First-principles data

1. film of P6<sub>3</sub>/mmc TiSe(10-10) on P2<sub>1</sub>/c Ag<sub>2</sub>SiS<sub>3</sub>(001): r2SCAN+rVV10 with HSE06 band edges (remark: this method failed a lab check: a barrier's change between two metals on one substrate) n-type SBH 1.08 eV, p-type SBH 1.43 eV
2. Im-3m K(100) on I4/mmm Ba2HfS4(001): r2SCAN+rVV10 (remark: this method failed a lab check: work of separation) work of separation per unit area 0.388 J/m²